Simulation summary

[PET-MAD-S 1.6 (machine-learned potential)] Al4Ba in I4/mmm, tetragonal, biaxial ε∥ = +1.5%, (001) plane: energy difference ΔE with respect to the unstrained lattice = 2.979 meV atom⁻¹, average in-plane stress (tensile positive) = 1.334 GPa
[DFT-PBEsol] ordered CdS0.5Se0.5 in P3m1, trigonal, biaxial ε∥ = -4.5%, (0001) plane: energy difference ΔE with respect to the unstrained lattice = 31.68 meV atom⁻¹, average in-plane stress (tensile positive) = -4.262 GPa
[PBE+D3(BJ)] NbW3S4Te4 in P3m1, trigonal, biaxial ε∥ = +2.4%, (0001) plane: energy difference ΔE with respect to the unstrained lattice = 14.14 meV atom⁻¹, average in-plane stress (tensile positive) = 4.576 GPa
[DFT-PBE] ordered Ga0.4In0.2Al0.4N in R3m, rhombohedral, under biaxial strain of +2% in the (0001) plane, other dimensions fixed: energy difference ΔE with respect to the unstrained lattice = 13.04 meV atom⁻¹, average in-plane stress (tensile positive) = 9.998 GPa
[DFT-PBEsol] orthorhombic InS in Pnnm, -2.25% biaxial strain in the (001) plane: energy difference ΔE with respect to the unstrained lattice = 7.371 meV atom⁻¹, average in-plane stress (tensile positive) = -2.378 GPa
[PET-OMAD-S (machine-learned potential)] Cu3Ni2 in C2/m, monoclinic, biaxial ε∥ = -1.5%, (001) plane: energy difference ΔE with respect to the unstrained lattice = 3.651 meV atom⁻¹, average in-plane stress (tensile positive) = -3.783 GPa
[DFT-r2SCAN] silica in C222_1, orthorhombic, biaxial ε∥ = -1%, (001) plane: energy difference ΔE with respect to the unstrained lattice = 0.929 meV atom⁻¹, average in-plane stress (tensile positive) = -0.648 GPa
[DFT-r2SCAN] LiBaAs in P-6m2, -1.2% biaxial strain in the (0001) plane: energy difference ΔE with respect to the unstrained lattice = 2.879 meV atom⁻¹, average in-plane stress (tensile positive) = -1.249 GPa
[DFT-PBEsol] wurtzite BeSe in P63mc, +1.5% biaxial strain in the (0001) plane: energy difference ΔE with respect to the unstrained lattice = 4.258 meV atom⁻¹, average in-plane stress (tensile positive) = 2.700 GPa
[Stillinger-Weber (force field)] Zn2CdS3 in Imm2, orthorhombic, biaxial ε∥ = +0.5%, (100) plane: energy difference ΔE with respect to the unstrained lattice = 0.402 meV atom⁻¹, average in-plane stress (tensile positive) = 0.594 GPa
[MACE-MPA-0+D3(BJ) (machine-learned potential)] ordered Hf0.75Zr0.25S1.5Se0.5 in Cm, monoclinic, biaxial ε∥ = +2.4%, (100) plane: energy difference ΔE with respect to the unstrained lattice = 12.31 meV atom⁻¹, average in-plane stress (tensile positive) = 3.488 GPa
[SevenNet-0 (machine-learned potential)] Al2Ga2N3As in P3m1, trigonal, shear strain of +2.4% between the [0001] and [1-100] directions: energy difference ΔE with respect to the unstrained lattice = 0.835 meV atom⁻¹, stress in shear = 0.829 GPa
[PET-OMAD-S (machine-learned potential)] HgZn3S2Te2 in P3m1, -0.5% biaxial strain in the (0001) plane: energy difference ΔE with respect to the unstrained lattice = 0.359 meV atom⁻¹, average in-plane stress (tensile positive) = -0.462 GPa
[PET-OMat-S (machine-learned potential)] Ta6Ti in R-3, rhombohedral, biaxial ε∥ = +2.25%, (0001) plane: energy difference ΔE with respect to the unstrained lattice = 9.865 meV atom⁻¹, average in-plane stress (tensile positive) = 4.033 GPa
[PET-OMAD-S (machine-learned potential)] rubidium lanthanum tantalate in P4/mmm, tetragonal, biaxial ε∥ = +2%, (110) plane: energy difference ΔE with respect to the unstrained lattice = 4.865 meV atom⁻¹, average in-plane stress (tensile positive) = 2.454 GPa
[SevenNet-l3i5 (machine-learned potential)] ordered Ba0.5Sr0.5Hf0.5Zr0.5O3 in F-43m, cubic, biaxial ε∥ = -2%, (001) plane: energy difference ΔE with respect to the unstrained lattice = 13.83 meV atom⁻¹, average in-plane stress (tensile positive) = -7.805 GPa
[MACE-MPA-0 (machine-learned potential)] Mn4O3S3 in R32, rhombohedral, biaxial ε∥ = -1.5%, (0001) plane: energy difference ΔE with respect to the unstrained lattice = 3.116 meV atom⁻¹, average in-plane stress (tensile positive) = -2.253 GPa
[DFT-PBE] Co5NbTa2Ti2 in P4/mmm, tetragonal, biaxial ε∥ = -1.5%, (110) plane (remark: doubtful): energy difference ΔE with respect to the unstrained lattice = 3.669 meV atom⁻¹
[MACE-MPA-0 (machine-learned potential)] Ga2CuAgSe4 in I-4, tetragonal, uniaxial strain ∥ [110]: -2.25%: energy difference ΔE with respect to the unstrained lattice = 2.151 meV atom⁻¹, uniaxial normal stress (compression negative) = -1.268 GPa
[DFT-r2SCAN] CeRu2Si2 in I4/mmm, -0.5% biaxial strain in the (001) plane: energy difference ΔE with respect to the unstrained lattice = 1.055 meV atom⁻¹, average in-plane stress (tensile positive) = -1.792 GPa
[MACE-MPA-0 (machine-learned potential)] SnCuAgSe3 in Cm, monoclinic, uniaxial strain ∥ [100]: -0.75%: energy difference ΔE with respect to the unstrained lattice = 0.229 meV atom⁻¹, uniaxial normal stress (compression negative) = -0.374 GPa
[PET-OMAD-S (machine-learned potential)] TiSi2O6 in C222, -3% biaxial strain in the (001) plane, other dimensions held: energy difference ΔE with respect to the unstrained lattice = 19.14 meV atom⁻¹, average in-plane stress (tensile positive) = -6.748 GPa
[rigid-ion Morse (force field)] diopside (calcium magnesium metasilicate), biaxial ε∥ = -2%, (001) plane: energy difference ΔE with respect to the unstrained lattice = 5.847 meV atom⁻¹, average in-plane stress (tensile positive) = -4.411 GPa
[PET-OMAD-S (machine-learned potential)] ordered Si0.25Ge1.75Mo in Pm, monoclinic, under biaxial strain of +1% in the (001) plane, other dimensions fixed: energy difference ΔE with respect to the unstrained lattice = 3.690 meV atom⁻¹, average in-plane stress (tensile positive) = 3.788 GPa